{"formula": "tetragonal NiPdFeMn(110) surface", "sg": "P4mm", "case": "film thickness 7.6 Å", "xc": "optB88-vdW", "N(E) within ~0.2 eV of E_F [states/eV per atom]": 0.718, "spin polarisation of the electronic states near the Fermi level [%]": -50.18, "max. atomic spin moment m_s [μB]": 4.146}
{"formula": "Zr2Si", "sg": "I4/mcm", "case": "(101) surface, 8.2 Å film", "xc": "RPBE", "workfunction [eV]": 3.17}